crystal & space group & case & theory & electronic density of states near the Fermi level (within about 0.4 eV) [states/eV per atom] \\
\hline
rhombohedral C2 Si1 W1 & R3m & Si-site Ga, with 25% gallium & revPBE & 0.328 \\
trigonal Ga1 Ge4 In1 Sc2 Te10 & P3m1 & - & r2SCAN+rVV10 & 0.237 \\
trigonal C1 Ge5 & P3m1 & - & SCAN & 0.095 \\
hexagonal N2 Nb1 Zr1 & P6̄m2 & neutral N self-interstitial, 36 atoms/cell & DFT (PBEsol) & 0.347 \\